Simulation summary

second reaction intermediate of aqueous-phase cleavage of SiF3-SiH2SiH3, a silicon cluster model, at the Si-Si bond by the F⁻ anion, 3 further explicit waters, etchant at 1 mol/L, associative path; at this point: adduct
functional: ωB97M-V/SMD//B3LYP-D4
Si-Si Wiberg bond order (bond to the leaving group): 0.81
intrinsic atomic orbital charge on the central Si: 1.70 e
intrinsic atomic orbital charge on the leaving Si: 0.04 e
Si-O Wiberg bond order (new bond): 0.34

β-Si3N4 (P63/m), Si on N's site next to interstitial H, on the N site with 3 Si neighbours at a mean 1.74 Å, net spin 1 μB at charge -1 and 0 μB at charge -2, in a metastable form at charge -1
functional: DD-r²SCAN
remark: one charge is never the lowest (negative U); the pair isn't bound at some charges; such barriers missed their lab check, and real ones can be far lower
classical capture barrier from the configuration-coordinate curves (electron capture at charge -1): 0.37 eV
Marcus capture barrier (electron capture at charge -1): 0.49 eV
Marcus capture barrier (hole capture at charge -2): 1.48 eV